When an O atom (neighbours Ga at 1.91 Å (which has 5 O), In at 2.11 Å (5 O), In at 2.15 Å (6 O); 2.41 Å from the defect) at an O vacancy (charge 0; the missing O was bonded to 1 In and 3 Ga; nearest metals Ga at 1.8 Å, Ga at 2.3 Å, Ga at 2.3 Å, In at 2.4 Å and Ga at 3.6 Å) in InGaZnO4 with an amorphous structure is calculated with LAK on r2SCAN geometries (remark: such values missed their lab check; a learned potential made the glass; it may ionize in a larger cell), the quadrupole coupling C_Q of ¹⁷O is 5.79 MHz and the field-gradient asymmetry η is 0.10. We ran HSE06 on r2SCAN geometries on a Zn atom (neighbours O at 2.02, 2.02, 2.02 and 2.02 Å; nearest metal Zn at 2.83 Å; 4.18 Å from the defect) at interstitial H (charge 0; as H on metal; nearest metals Zn at 1.8 Å, Zn at 1.9 Å, Zn at 2.9 Å, Zn at 2.9 Å and Ga at 3.2 Å) in amorphous mixed oxide of indium, gallium and zinc in the atomic proportions 1:1:4 (remark: a learned potential made the glass; the isotropic part lacks core polarization; this form is never the stable one in HSE06) and found that its isotropic ⁶⁷Zn hyperfine coupling is -4.8 MHz, its principal ⁶⁷Zn hyperfine value (smallest in size) is -4.5 MHz, its principal ⁶⁷Zn hyperfine value (middle in size) is -4.8 MHz and its principal ⁶⁷Zn hyperfine value (largest in size) is -5.3 MHz. When a Zn atom (bonded to 4 O; 2.79 Å from the defect) at interstitial H (charge -1; as H on metal; nearest metals Zn at 1.7 Å, In at 1.9 Å, Zn at 2.8 Å, Zn at 2.9 Å and Zn at 3.2 Å) in amorphous mixed oxide of indium, gallium and zinc in the atomic proportions 1:3:6 is calculated with HSE06 on r2SCAN geometries (remark: such values missed their lab check; a learned potential made the glass; usually not the lowest form at this charge), the quadrupole coupling C_Q of ⁶⁷Zn is -19.6 MHz. We ran binary-encounter-Bethe (BEB) theory on Hartree-Fock orbitals with an ωB97M-V threshold on gaseous Ta(NEt)Cl3 (name: trichloro(ethylimido)tantalum) (remark: not checked against measurements; Hartree-Fock's electronic state may differ from DFT's) and found that its total electron-impact ionization cross section at 70 eV is 19.9 Å², its total electron-impact ionization cross section at 100 eV is 19.4 Å², its total electron-impact ionization cross section at 200 eV is 15.3 Å², its total electron-impact ionization cross section at 500 eV is 8.95 Å² and its total electron-impact ionization cross section at 1000 eV is 5.41 Å². We ran r2SCAN+rVV10 on the band of the Si-Si stretch of SiH3 bonded to Si (mixed with the motion of the slab's own bonds; one mode per cell) at the reacting site after the step SiH4(g) → SiH3* + H* (at the two atoms of one dimer (bare Si and bare Si)) on clean Si(001)-(2×1) surface (A_cell = 2.4 nm²) (remark: the product may have lower forms) and found that its harmonic wavenumber is 462 cm-1. When CCHC adsorbed on the Ru(10-11) surface is calculated with optB88-vdW//rev-vdW-DF2 (remark: the same calculation in rev-vdW-DF2 missed its lab check), the formation energy (against CH4(g) and H2(g)) is 3.08 eV. When gas-phase dissociative attachment (e + As(NH2) → NH2 + As⁻) is calculated with ωB97M-V//ωB97X-D3(BJ) (remark: not checked against measurements; a ground state's spin is unsure), the thermochemical threshold energy at 0 K is 1.85 eV. We ran r2SCAN+rVV10 on a neutral Ga atom on Ge's site in Ge(111) surface covered with adsorbed hydrogen (lateral cell area of 1.25 nm²) and found that its mean length of the Ga atom's bonds to the host (in the top atomic layer) is 2.45 Å, its mean length of the Ga atom's bonds to the host (in the second atomic layer) is 2.43 Å, its mean length of the Ga atom's bonds to the host (in the third atomic layer) is 2.43 Å, its mean length of the Ga atom's bonds to the host (in the fourth atomic layer) is 2.43 Å, its mean length of the Ga atom's bonds to the host (in the eighth atomic layer) is 2.42 Å and its mean length of the Ga atom's bonds to the host (in the top atomic layer, without that site's H) is 2.39 Å. When the etch step *AlCl + *Cl → AlCl2(g) (the Al is an adatom, and takes Cl from the terrace) on NiAl(110) with 4.3 Cl per nm² on its terrace (A = 0.92 nm² per surface cell) is calculated with RPBE//r2SCAN+rVV10 (remark: not checked against measurements; a higher saddle may lie on the way; the open-shell product is less sure), the overall barrier (largest rise from any state to a later one, desorption included) is 2.33 eV. When ruthenium on the aluminum site (Ru_Al) in zinc blende aluminium phosphide (#216) is calculated with DD-RSH-CAM (remark: less sure for a partly filled d or f shell), the transition level above valence band (+1/0) is 1.19 eV, the transition level below conduction band (+1/0) is 1.30 eV, the transition level above valence band (0/-1) is 1.86 eV and the transition level below conduction band (0/-1) is 0.63 eV. We ran r2SCAN-D4//ωB97X-D3(BJ) on the gas-phase dissociative ionization e⁻ + InMe(NH3) → InMe + NH3⁺ + 2 e⁻ (remark: not checked against measurements) and found that its thermochemical threshold energy at 0 K is 10.30 eV. When an H atom (neighbours Zn at 1.74 Å (which has 5 O), Zn at 1.84 Å (4 O); nearest O at 2.30 and 2.35 Å) with the most spin in its sphere at interstitial H (charge 0; as H on metal; nearest metals Zn at 1.7 Å, Zn at 1.8 Å, Zn at 2.8 Å, Zn at 2.9 Å and In at 2.9 Å) in amorphous indium zinc oxide with an atomic In:Zn ratio of 1:3 is calculated with LAK on r2SCAN geometries (remark: a learned potential made the glass; the structure isn't a minimum in HSE06; this form is never the stable one in HSE06), the net s spin on the atom (in its PAW sphere) is 0.196 electrons. We ran r2SCAN molecular dynamics on one impact of a neutral 25 eV Ar atom on amorphous SiO2 surface with a free OH density of 1.4 nm⁻² (incident along the normal, aimed at a point 0.1 Å from the middle of the widest gap between the top atoms, on a line that passes 0.78 Å from O 3.4 Å below the top and 1.48 Å from Si 3.7 Å below the top, slab at 0 K, depths below the host's highest atom, negative above it) (remark: the total energy wasn't well conserved; one trajectory, not a mean; a learned potential made the glass) and found that its gain in potential energy (at 299.3 fs) is 7.52 eV. We ran rev-vdW-DF2 on the reaction CH2C(CH2)NH* → CH2C(CH2)N* + H* on Si-terminated CoSi2(111) (remark: this method missed its lab check) and found that its activation barrier from the adsorbed reactant is 0.93 eV. When Mo(CO)6 adsorbed on a full inhibitor layer of trimethoxy(phenyl)silane (bound by SiPh(OMe)3 → SiC9H13O3* + ½ H2; 1.3 per nm²), less one molecule per cell, on Mo (110), bare (slab cell with a surface area of 1.54 nm²) is calculated with optB88-vdW//r2SCAN+rVV10 (remark: not checked against measurements; the adsorbed molecule has taken so much charge that it has all but reacted), the molecular adsorption energy (negative if bound) is -4.60 eV. When gaseous ReCl is calculated with PBE0-D3(BJ) (remark: a ground state's spin is unsure), the dipole moment is 2.43 D, the HOMO energy is -5.49 eV, the computed HOMO-LUMO gap is 2.19 eV, the zero-point energy is 2.5 kJ/mol, the standard entropy at 298 K is 264 J/(mol K) and the harmonic wavenumber of the strongest infrared band is 424 cm-1.